Computed values

monoclinic Ti3Ta2C4 [C2/m, #12], Pb_Ta, substitution level 1/6
functional: LDA
density of states within about 0.4 eV of the Fermi level: 0.337 states/eV per atom